First-principles data

Q: What does RPBE give for a C₃-back-bonded Si dangling bond near the polar-face interfaces of nitrided SiO2 with 4H-SiC (0.7 Å into the 4H-SiC from interface 1, the Si face, (0001), of 4H-SiC against nitrided SiO2, total charge 0, reaction: Si-H → bare Si + H on a nearby anion) (remark: one path at one site in one model; the same calculation in HSE06 missed its lab check)?
A: The activation energy of the forward reaction is 3.58 eV, the E_TS − E_FS is 0.22 eV and the E_FS − E_IS is 3.36 eV.

Task: estimate the r2SCAN+rVV10 result for an O vacancy near the interface of amorphous HfO2 on amorphous In2O3 (0.6 Å into the amorphous In2O3 from interface 1, total charge 0, reaction: the O vacancy + H2 → 2 H on its cations) (remark: one path at one site in one model; not checked against measurements).
Answer: activation energy of the forward reaction 1.12 eV, E_TS − E_FS 1.01 eV and E_FS − E_IS 0.12 eV

Task: estimate the RPBE result for an O vacancy near the interface of amorphous SiO2 on amorphous InGaZnO4 (5.9 Å into the amorphous SiO2 from interface 2, total charge 0, reaction: Si-Si + a free H atom → Si• + H-Si, or a bridge of H) (remark: one path at one site in one model; the start is hardly a minimum; not checked against measurements).
Answer: activation energy of the forward reaction 0.06 eV

Q: What does r2SCAN+rVV10 give for a regular Ge-O bond near the interface of GeO2 on Ge(001) (1.4 Å into the amorphous GeO2 from interface 1, total charge 0, reaction: Ge-O + HF → Ge-F + H-O) (remark: one path at one site in one model; may include a change elsewhere in the stack; the bonds that change differ from those named; more than one step, with one saddle converged; the reactants have a lower arrangement; not checked against measurements)?
A: The activation energy of the forward reaction is 0.44 eV.

Q: What does r2SCAN give for V_O near the a-HfO2/a-In3GaZn2O8 interface (2.8 Å into the amorphous In3GaZn2O8 from interface 2, total charge +1, reaction: H in the O vacancy → the vacancy + H on a nearby anion) (remark: one path at one site in one model; the reactants have a lower arrangement; not checked against measurements)?
A: The activation energy of the forward reaction is 1.07 eV.

Q: What does r2SCAN+rVV10 give for a regular Hf-O bond near the interface of amorphous HfO2 on amorphous InGa3Zn2O8 (3.0 Å into the amorphous HfO2 from interface 1, total charge 0, reaction: among the atoms of Hf-O + HF, a step that breaks O-Hf, O-H, O-Hf, O-Hf, Hf-O, Hf-O and Hf-F and forms Zn-O, O-Hf, O-Hf, O-Hf, O-Hf, O-Hf, O-H, Hf-F, Hf-O, Hf-F and Hf-O) (remark: one path at one site in one model; a more direct path may be much lower; may include a change elsewhere in the stack; more than one step, with one saddle converged; not checked against measurements)?
A: The activation energy of the forward reaction is 1.08 eV and the E_TS − E_FS is 1.05 eV.

Q: What does r2SCAN+rVV10 give for trivalent Si center back-bonded to two Si atoms and one O atom near the interface of Si(001)/SiO2/HfO2 (0.6 Å into the Si from interface 1, the upper (001) face of Si against SiO2, total charge 0, reaction: Si-F + H2O → Si-OH + HF) (remark: one path at one site in one model; not checked against measurements)?
A: The activation energy of the forward reaction is 1.20 eV, the E_TS − E_FS is 2.72 eV and the E_FS − E_IS is -1.52 eV.

Q: What does RPBE give for Si DB with N_2O backbonding near the Si2N2O/Si(001) interface (3.5 Å into the amorphous Si2N2O from interface 1, total charge 0, reaction: Si• + HCl → Si-Cl + H) (remark: one path at one site in one model; an end point may not be fully relaxed; more than one step, with one saddle converged; the path dips below its start; not checked against measurements)?
A: The activation energy of the forward reaction is 0.40 eV.

Task: estimate the HISS result for V_N near the interfaces of SiO2 on polar-terminated GaN (1.3 Å into the GaN from interface 1, the Ga face, (0001), of GaN against SiO2, total charge +1, reaction: the N vacancy + H2 → 2 H on its cations) (remark: one path at one site in one model; not checked against measurements).
Answer: activation energy of the forward reaction 1.48 eV, E_TS − E_FS 2.22 eV and E_FS − E_IS -0.74 eV

Q: What does HISS give for a Ge dangling bond (backed by three Ge) near the interface of Al2O3 on Ge(001) (0.6 Å into the Ge from interface 2, the lower (001) face of Ge against Al2O3, total charge 0, reaction: Ge• + H2 → Ge-H + H) (remark: one path at one site in one model; the released atom ends up bonded, not free; an end point may not be fully relaxed; not checked against measurements)?
A: The activation energy of the forward reaction is 1.37 eV.

Task: estimate the HSE06 result for Si DB with N_2O backbonding near the Si4O5N2/Si(001) interface (4.1 Å into the amorphous Si4O5N2 from interface 1, total charge 0, reaction: Si-H → bare Si + H on a nearby anion) (remark: one path at one site in one model; an end point may not be fully relaxed; more than one step, with one saddle converged; the path dips below its start; not checked against measurements).
Answer: activation energy of the forward reaction 1.76 eV

Task: estimate the HSE06 result for V_O near the a-Al2O3/a-In3GaZn2O8 interface (5.1 Å into the amorphous Al2O3 from interface 2, total charge +1, reaction: H in the O vacancy → the vacancy + H on a nearby anion) (remark: one path at one site in one model; not checked against measurements).
Answer: activation energy of the forward reaction 2.20 eV, E_TS − E_FS 0.78 eV and E_FS − E_IS 1.41 eV

Q: What does HISS give for a regular O atom near the interface of amorphous Al2O3 on amorphous InGa3Zn2O8 (2.4 Å into the amorphous InGa3Zn2O8 from interface 1, total charge +1, reaction: O-H → H on another O, sought towards the channel's middle) (remark: one path at one site in one model; not checked against measurements)?
A: The activation energy of the forward reaction is 0.11 eV, the E_TS − E_FS is 0.24 eV and the E_FS − E_IS is -0.13 eV.

Task: estimate the RPBE result for a Si dangling bond (backed by three Si, a centre of the Pb family) near the interface of interface between SiO2 and Si(001) in model 3 (0.9 Å into the Si from interface 1, total charge 0, reaction: Si• + H2 → Si-H + H) (remark: one path at one site in one model; the released atom ends up bonded, not free; the same calculation in HSE06 missed its lab check).
Answer: activation energy of the forward reaction 1.28 eV, E_TS − E_FS 0.78 eV and E_FS − E_IS 0.50 eV

Q: What does HSE06 give for V_O near the a-HfO2/a-InGaZn4O7 interface (5.5 Å into the amorphous HfO2 from interface 2, total charge +2, reaction: H in the O vacancy + H on a nearby anion → the vacancy + H2) (remark: one path at one site in one model; the H2 is bound to the site; more than one step, with one saddle converged; the reactants have a lower arrangement; not checked against measurements)?
A: The activation energy of the forward reaction is 1.78 eV.

Q: What does r2SCAN+rVV10 give for a regular Ga-O bond near the interface of amorphous Al2O3 on amorphous InGaZnO4 (1.1 Å into the amorphous InGaZnO4 from interface 2, total charge 0, reaction: Ga-O + H2 → Ga-H + H-O) (remark: one path at one site in one model; may include a change elsewhere in the stack; the bonds that change differ from those named; not checked against measurements)?
A: The activation energy of the forward reaction is 0.61 eV, the E_TS − E_FS is 0.11 eV and the E_FS − E_IS is 0.50 eV.

Q: What does RPBE give for a Si DB backed by three O atoms near the Si0.75Ge0.25(110)/SiO2 interface, Si0.75Ge0.25 strained to Si (4.3 Å into the amorphous SiO2 from interface 2, total charge 0, reaction: Si• + H2O → Si-OH + H) (remark: one path at one site in one model; an end point may not be fully relaxed; not checked against measurements)?
A: The activation energy of the forward reaction is 0.04 eV, the E_TS − E_FS is 0.47 eV and the E_FS − E_IS is -0.43 eV.

Q: What does r2SCAN give for a dangling bond on an N atom bonded to two Si, near Si3N4/polar-GaN interfaces (2.4 Å into the amorphous Si3N4 from interface 2, the N face, (000-1), of GaN against Si3N4, total charge 0, reaction: N-H + H′2 → N-H′ + HH′) (remark: one path at one site in one model; an end point may not be fully relaxed; more than one step, with one saddle converged; the path dips below its start; not checked against measurements)?
A: The activation energy of the forward reaction is 1.14 eV.

Q: What does r2SCAN give for a dangling bond on a Si atom with two Si-Ge bonds and one Si-Si bond near the interface of a HfO2/SiO2 gate stack on Si0.75Ge0.25(001) pseudomorphically strained to Si (0.6 Å into the Si0.75Ge0.25 from interface 4, the lower (001) face of Si0.75Ge0.25 against SiO2, total charge -1, reaction: Si-H + H in a bond of the channel → bare Si + H2) (remark: one path at one site in one model; the bonds that change differ from those named; the same calculation in HSE06 missed its lab check)?
A: The activation energy of the forward reaction is 1.00 eV, the E_TS − E_FS is 0.30 eV and the E_FS − E_IS is 0.70 eV.

Task: estimate the r2SCAN result for a Si₂Ge≡Ge• centre near the SiO2/relaxed Si0.25Ge0.75(001) interface (0.9 Å into the Si0.25Ge0.75 from interface 1, total charge 0, reaction: Ge• + H2 → Ge-H + H) (remark: one path at one site in one model; the released atom ends up bonded, not free; the same calculation in HSE06 missed its lab check).
Answer: activation energy of the forward reaction 0.65 eV

Q: What does r2SCAN give for regular network O atom close to the interface of amorphous Al2O3 on amorphous InGaZn4O7 (2.1 Å into the amorphous Al2O3 from interface 2, total charge +1, reaction: O-H → H on another O, sought towards the channel's middle) (remark: one path at one site in one model; not checked against measurements)?
A: The activation energy of the forward reaction is 0.15 eV.

Q: What does r2SCAN give for an O vacancy near the interface of amorphous HfO2 on amorphous InGaZnO4 (0.8 Å into the amorphous InGaZnO4 from interface 1, total charge +1, reaction: H in the O vacancy → the vacancy + H on a nearby anion) (remark: one path at one site in one model; may include a change elsewhere in the stack; not checked against measurements)?
A: The activation energy of the forward reaction is 0.86 eV, the E_TS − E_FS is 0.96 eV and the E_FS − E_IS is -0.10 eV.

Q: What does HSE06 give for an O vacancy near the interface of Hf0.5Zr0.5O2/SiO2 on Si(001) (1.7 Å into the amorphous Hf0.5Zr0.5O2 from interface 2, the first interface of SiO2 with Hf0.5Zr0.5O2, total charge +1, reaction: H in the O vacancy → the vacancy + H on a nearby anion) (remark: one path at one site in one model; not checked against measurements)?
A: The activation energy of the forward reaction is 2.01 eV, the E_TS − E_FS is 0.29 eV and the E_FS − E_IS is 1.72 eV.

Q: What does r2SCAN+rVV10 give for a regular Al-O bond near the interface of amorphous Al2O3 on bixbyite In2O3(001) (2.8 Å into the amorphous Al2O3 from interface 1, total charge 0, reaction: Al-O + H2 → Al-H + H-O) (remark: one path at one site in one model; the bonds that change differ from those named; not checked against measurements)?
A: The activation energy of the forward reaction is 0.83 eV, the E_TS − E_FS is 0.62 eV and the E_FS − E_IS is 0.21 eV.